Ni(111) by RPBE -> εd − EF of surface-layer Ni -1.41 eV